Calculated properties

The (100) surface of Mg2SnSiP4 (I-4) (11.6 Å film) was studied in DFT (r2SCAN), where its specific surface energy equals 1.0 J/m². The (100) surface of CaGa2SiN4 (I-42m) (12.3 Å film) was studied in r²SCAN+rVV10, where its specific surface energy equals 2.6 J/m². A (110) slab of ordered GaP$_{0.5}$Sb$_{0.5}$ (No. 122) (t$_{film}$ = 8.2 Å) was studied in HISS (remark: doubtful: it includes the strain energy of another functional's geometry), where its specific surface energy equals 0.7 J/m². The (10-10) surface of Ta2IrAl3 (P63/mmc) (4.4 Å film) was studied in hybrid DFT (HSE06) (remark: doubtful: it includes the strain energy of another functional's geometry), where its specific surface energy equals 2.2 J/m². Within hybrid DFT (HSE06), a (100) slab of La$_3$PtTe$_2$ (No. 139) (t$_{film}$ = 8.9 Å) (remark: doubtful: it includes the strain energy of another functional's geometry) is found to have a specific surface energy of 0.8 J/m². Within r²SCAN+SOC, a (100) slab of Cu$_2$SiTe$_3$ (No. 44) (t$_{film}$ = 6.3 Å) (remark: doubtful: it includes the strain energy of another functional's geometry) is found to have a specific surface energy of 0.3 J/m². A (10$\bar{1}$0) slab of ZrNi$_2$Sn (No. 194) (t$_{film}$ = 7.3 Å) was studied in PET-OMat-S (machine-learned potential), where its specific surface energy equals 1.9 J/m². Within DFT-PBEsol, a (100) slab of ScPd$_4$Au$_3$ (No. 139) (t$_{film}$ = 4.1 Å) is found to have a specific surface energy of 1.6 J/m². A (001) slab of Cs$_2$MoO$_2$S$_2$ (No. 15) (t$_{film}$ = 13.1 Å) was studied in SG4 (remark: doubtful: it includes the strain energy of another functional's geometry), where its specific surface energy equals 0.1 J/m². Within HSE12s, a (110) slab of Ir$_4$CoAl$_5$ (No. 123) (t$_{film}$ = 6.3 Å) (remark: doubtful: it includes the strain energy of another functional's geometry) is found to have a specific surface energy of 2.2 J/m². Within DFT (r2SCAN), a (100) slab of BaI$_4$ (No. 2) (t$_{film}$ = 23.0 Å) is found to have a specific surface energy of 0.2 J/m². Within DFT (r2SCAN), the (100) surface of BaMgS2 (Pnma) (3.6 Å film) is found to have a specific surface energy of 0.6 J/m². Within DFT (r2SCAN), a (110) slab of Sc$_3$BiTe$_2$ (No. 139) (t$_{film}$ = 11.7 Å) is found to have a specific surface energy of 0.3 J/m². A (110) slab of HfZrCoNi (No. 38) (t$_{film}$ = 3.8 Å) was studied in DFT-PBEsol, where its specific surface energy equals 2.1 J/m². A (001) slab of Pt$_7$Ag$_4$ (No. 12) (t$_{film}$ = 13.4 Å) was studied in hybrid DFT (HSE06) (remark: doubtful: it includes the strain energy of another functional's geometry), where its specific surface energy equals 1.5 J/m². A (100) slab of Mg$_6$RhAg (No. 139) (t$_{film}$ = 6.8 Å) was studied in DFT (r2SCAN), where its specific surface energy equals 1.0 J/m².